Formula; Symmetry; System; Theory; Result
Nb3GaSi; Cmmm; -; r2SCAN; "first-neighbor distance r(Ga–Ga) 2.43 Å; first-neighbor distance r(Si–Si) 2.43 Å; first-neighbor distance r(Nb–Si) 2.56 Å; first-neighbor distance r(Nb–Ga) 2.64 Å"
NiNa2KO2; I4/mmm, No. 139; -; r2SCAN; atomic volume 16.2 A^3/atom
AuTi3S6; R-3; -; r2SCAN; "principal EFG component V_zz at the S site 4.95 ×10²¹ V/m²; (V_xx − V_yy)/V_zz at the S site 0.10; magnitude of e²qQ/h at the S site 8.30 MHz; highest zero-field quadrupole resonance frequency of the S nuclei 4.16 MHz"
BeNa6S4; P63mc, No. 186; -; r2SCAN; "energy above hull (E_hull) 5 meV atom⁻¹; atomisation energy per atom 3.28 eV per atom; density 2.06 g/cm3"
Sr2CsCl5; Immm, No. 71; -; r2SCAN+rVV10; "effective mass of holes in the a direction 5.6 m_0; hole mass parallel to the c-axis 24 m_0; b-axis hole effective mass 38 m_0"
ScZr4Ni5Sn5; R3m; -; r2SCAN; "average QTAIM atomic volume of Sc 11.6 Å³; average QTAIM atomic volume of Zr 15.1 Å³; average QTAIM atomic volume of Ni 17.6 Å³; average QTAIM atomic volume of Sn 25.3 Å³"
HfMnTe4; P2/m, No. 10; -; r2SCAN+rVV10; "principal EFG component V_zz at the Mn site 1.78 ×10²¹ V/m²; (V_xx − V_yy)/V_zz at the Mn site 0.25; magnitude of e²qQ/h at the Mn site 14.2 MHz; highest zero-field quadrupole resonance frequency of the Mn nuclei 4.21 MHz; principal EFG component V_zz at the Hf site -7.35 ×10²¹ V/m²; (V_xx − V_yy)/V_zz at the Hf site 0.94"
MoLiKO4; Cc, No. 9; -; r2SCAN; calculated band-gap energy 5.04 eV
NiFr2I5; I4mm, No. 107; -; r2SCAN+U+rVV10 shifted to the HSE06 gap; "n(E ⊥ c) at 589 nm 2.36; n (E ∥ c, λ = 589 nm) 1.88"
Zn3CoZr2; R-3m, No. 166; -; r2SCAN; "saturation magnetisation μ_0M_s 0.027 T; spin polarization P at the Fermi energy 1 %"
Zn4Rh2GeSi; P-6m2, No. 187; -; r2SCAN; atomic volume 14.8 A^3/atom
Mo2GaInO8; P-3m1, No. 164; -; r2SCAN+U; "energy above hull (E_hull) 178 meV atom⁻¹; density 4.19 g/cm3"
Sc3Ir4Ga; R-3m; -; r2SCAN; "first-neighbor distance r(Sc–Ir) 2.67 Å; first-neighbor distance r(Ir–Ga) 2.72 Å"
Al4Au3PtY2; P-4m2, No. 115; -; r2SCAN; "average QTAIM atomic volume of Y 16.2 Å³; average QTAIM atomic volume of Pt 28.6 Å³; average QTAIM atomic volume of Au 33.0 Å³; average QTAIM atomic volume of Al 7.9 Å³"
TiP2S6; Fdd2, No. 43; -; r2SCAN with spin–orbit coupling; r2SCAN band gap with spin-orbit coupling 1.58 eV
Ca2SiB2O7; P-421m, No. 113; -; r2SCAN; "basal-plane hole effective mass 6.5 m_0; hole mass parallel to the c-axis 9.9 m_0"
LiMn2P2O8; P21, No. 4; -; r2SCAN+U; atomic volume 11.2 A^3/atom
MgRb2H4; Pnma, No. 62; -; r2SCAN; "4p-projected electron count per Rb site in the occupied bands 6.0; centroid of the occupied Rb 4p PDOS (E_VBM = 0) -9.88 eV; 1s-projected electron count per H site in the occupied bands 1.6; centroid of the occupied H 1s PDOS (E_VBM = 0) -0.68 eV"
InLiTeSe; I212121, No. 24; -; r2SCAN+rVV10; "magnitude of e²qQ/h at the In site 37.3 MHz; highest zero-field quadrupole resonance frequency of the In nuclei 6.18 MHz; principal EFG component V_zz at the Te site -37.1 ×10²¹ V/m²; (V_xx − V_yy)/V_zz at the Te site 0.63; principal EFG component V_zz at the Se site -23.3 ×10²¹ V/m²; (V_xx − V_yy)/V_zz at the Se site 0.65"
Ag2RuLa8N; P-1, No. 2; Mössbauer hyperfine parameters of 99Ru; r2SCAN; "chemical isomer shift of Ru relative to ruthenium metal 0.15 mm/s; quadrupole coupling eQV_zz at the Ru site -1.50 mm/s; principal EFG component V_zz at the Ru site -19.4 ×10²¹ V/m²; (V_xx − V_yy)/V_zz at the Ru site 0.46"
Pr5Si2O17Se3F; P-1, No. 2; -; r2SCAN; "hole effective mass at 10° from [01−1] 2.8 m_0; m_h* (8° from a) 9.6 m_0"
Pd2SrSi2; I4/mmm, No. 139; -; r2SCAN; formation energy -0.76 eV per atom
AuPtMg6; R-3m, No. 166; -; r2SCAN; atomic volume 17.9 A^3/atom
Ru3VSi; Cmcm, No. 63; Mössbauer hyperfine parameters of 99Ru; r2SCAN; average Mössbauer isomer shift (IS) referenced to ruthenium metal -0.25 mm/s